## ScLuSe2 (No. 160)
r²SCAN+SOC results
density of states within about 0.2 eV of the Fermi level: 0.320 states/eV per atom
mean Fermi velocity: 3.060 10⁵ m/s

## LuO3 (Cmcm), +1% biaxial strain in the (001) plane
DFT-r2SCAN results
density of states within about 0.2 eV of the Fermi level: 1.060 states/eV per atom
energy relative to the unstrained cell: 0.984 meV/atom
mean in-plane stress, positive in tension: 1.507 GPa

## HfTe (No. 187), under 8 GPa pressure
DFT-HSE06 results
density of states within about 0.2 eV of the Fermi level: 0.079 states/eV per atom

## CaSn2Sb (P4/mmm)
DFT-r2SCAN results
density of states within about 0.2 eV of the Fermi level: 0.488 states/eV per atom

## Lu2C (No. 164)
DFT-PBEsol results
density of states within about 0.2 eV of the Fermi level: 0.769 states/eV per atom
mean Fermi velocity: 2.329 10⁵ m/s
Drude plasma energy (mean over directions): 2.680 eV
Drude plasma energy (in the basal plane): 2.942 eV
Drude plasma energy (along c): 2.057 eV
resistivity times mean free path, ρλ (mean over directions): 18.89 10⁻¹⁶ Ω m²

## WZr2Si6 (No. 21)
DFT-HSE06 results
density of states within about 0.2 eV of the Fermi level: 0.191 states/eV per atom

## Mg4LaCa (No. 44), in the unit cell of CaLaIn4
vdW-DF2 results
density of states within about 0.2 eV of the Fermi level: 1.225 states/eV per atom

## AgTiZr (No. 123)
optB86b-vdW results
density of states within about 0.2 eV of the Fermi level: 0.680 states/eV per atom

## AlAgAu2 (No. 123)
r²SCAN+D3(BJ) results
density of states within about 0.2 eV of the Fermi level: 0.245 states/eV per atom
mean Fermi velocity: 11.34 10⁵ m/s

## PdNi2Sn4 (R-3m)
DFT-PBEsol results
density of states within about 0.2 eV of the Fermi level: 0.345 states/eV per atom
shear modulus (Hill average): 49.18 GPa
Young's modulus (Hill average): 128.9 GPa
elastic constant C11: 167.6 GPa
elastic constant C12: 94.41 GPa
elastic constant C13: 75.43 GPa

## PtPdNi4 (F-43m)
WC results
density of states within about 0.2 eV of the Fermi level: 1.720 states/eV per atom
spin polarisation near the Fermi level: -69.99 %
largest spin moment on one atom: 0.674 μB

## ScTiPd2 (P4/mmm)
DFT-r2SCAN results
density of states within about 0.2 eV of the Fermi level: 1.087 states/eV per atom
mean Fermi velocity: 3.396 10⁵ m/s
Drude plasma energy (mean over directions): 5.075 eV
Drude plasma energy (in the basal plane): 5.418 eV
Drude plasma energy (along c): 4.308 eV
resistivity times mean free path, ρλ (mean over directions): 7.821 10⁻¹⁶ Ω m²

## Cu3Au-type Ir3Hf
DFT-r2SCAN results
density of states within about 0.2 eV of the Fermi level: 0.663 states/eV per atom
mean Fermi velocity: 5.067 10⁵ m/s

## Ag3CaB (No. 187), in the unit cell of CaPt3B
DFT-r2SCAN results
density of states within about 0.2 eV of the Fermi level: 0.395 states/eV per atom
Drude plasma energy (mean over directions): 6.085 eV
Drude plasma energy (in the basal plane): 4.004 eV
Drude plasma energy (along c): 8.888 eV
resistivity times mean free path, ρλ (mean over directions): 11.15 10⁻¹⁶ Ω m²
resistivity times mean free path, ρλ (in the basal plane): 22.73 10⁻¹⁶ Ω m²

## Ir5V (No. 123), in the unit cell of VPt5
WC results
density of states within about 0.2 eV of the Fermi level: 0.982 states/eV per atom

## RhPt (No. 187)
DFT-PBEsol results
density of states within about 0.2 eV of the Fermi level: 2.054 states/eV per atom
mean Fermi velocity: 3.021 10⁵ m/s
Drude plasma energy (mean over directions): 7.425 eV
Drude plasma energy (in the basal plane): 7.280 eV
Drude plasma energy (along c): 7.705 eV
resistivity times mean free path, ρλ (mean over directions): 3.941 10⁻¹⁶ Ω m²

## In2Mg6Sr (No. 123)
DFT-HSE06 results
density of states within about 0.2 eV of the Fermi level: 0.345 states/eV per atom

## NiCuAs (P4/nmm), on the lattice of NiZnAs
DFT-r2SCAN results
density of states within about 0.2 eV of the Fermi level: 0.701 states/eV per atom
Drude plasma energy (mean over directions): 5.475 eV
Drude plasma energy (in the basal plane): 5.705 eV
Drude plasma energy (along c): 4.984 eV
resistivity times mean free path, ρλ (mean over directions): 8.491 10⁻¹⁶ Ω m²
resistivity times mean free path, ρλ (in the basal plane): 8.168 10⁻¹⁶ Ω m²

## SnMg3S4 (No. 123)
DFT (LDA) results
density of states within about 0.2 eV of the Fermi level: 0.027 states/eV per atom

## ZnCuIr2 (No. 99), ε_[100] = -1.5%, uniaxial
vdW-DF2 results
density of states within about 0.2 eV of the Fermi level: 0.842 states/eV per atom
mean Fermi velocity: 3.230 10⁵ m/s
energy relative to the unstrained cell: 1.986 meV/atom
uniaxial stress, positive in tension: -2.995 GPa

## CuPd6Pt (No. 225)
DFT-HSE06 results
density of states within about 0.2 eV of the Fermi level: 1.184 states/eV per atom

## LaMg6Ca (No. 187)
DFT-r2SCAN results
density of states within about 0.2 eV of the Fermi level: 0.799 states/eV per atom

## InV2 (No. 139), ε_[001] = +1.5%, uniaxial
TM results
density of states within about 0.2 eV of the Fermi level: 0.731 states/eV per atom
mean Fermi velocity: 3.384 10⁵ m/s

## Cu2Pd (No. 227)
AM05 results
density of states within about 0.2 eV of the Fermi level: 0.351 states/eV per atom

## SnNbS2Se2 (No. 164), (0001)-plane biaxial strain: -1.2%
DFT (LDA) results
density of states within about 0.2 eV of the Fermi level: 0.335 states/eV per atom
energy relative to the unstrained cell: 3.271 meV/atom
mean in-plane stress, positive in tension: -2.031 GPa

## Al4N2PAs (R3m)
DFT (LDA) results
density of states within about 0.2 eV of the Fermi level: 0.091 states/eV per atom

## Al4Mo3Nb (No. 6)
r²SCAN+rVV10 results
density of states within about 0.2 eV of the Fermi level: 0.473 states/eV per atom

## Zr2Hf (No. 189)
DFT-r2SCAN results
density of states within about 0.2 eV of the Fermi level: 0.798 states/eV per atom

## Ni2Ti (No. 227)
WC results
density of states within about 0.2 eV of the Fermi level: 1.320 states/eV per atom

## ThCr2Si2-type Co2SrSi2, (001)-plane biaxial strain: -1%
SOGGA results
density of states within about 0.2 eV of the Fermi level: 0.407 states/eV per atom
energy relative to the unstrained cell: 2.206 meV/atom
mean in-plane stress, positive in tension: -2.250 GPa

## ordered Ti2Ge0.5Si0.5 (No. 97)
DFT-HSE06 results
density of states within about 0.2 eV of the Fermi level: 0.367 states/eV per atom

## Al4Ti2Sc (No. 139)
r²SCAN+rVV10 results
density of states within about 0.2 eV of the Fermi level: 0.838 states/eV per atom